Simulation summary

When the Fe-Co-Ni compound FeCo2Ni5 (space group Cmmm) is calculated with DFT-r2SCAN, the electronic DOS in a window of about ±0.4 eV centered on the Fermi energy is 0.856 states/eV per atom, the electron spin polarization in an energy window around EF is -69.12 %, the arithmetic mean of the Voigt and Reuss shear moduli is 84.47 GPa, the isotropic Young's modulus in the Voigt–Reuss–Hill (VRH) scheme is 223.7 GPa, the highest spin moment of any atom is 3.024 μ_B and the ΔH_mix relative to Co3Ni5 (Cmmm) and Fe3Ni5 (Cmmm) is 6.224 meV atom⁻¹.
When K incorporated on the Sr sublattice (KSr) in brownmillerite In2Sr2O5 (space group Ima2) (dopant: K, 25%) is calculated with DFT-r2SCAN, the net spin magnetisation per cell is 1 μ_B and the highest spin moment of any atom is 0.271 μ_B.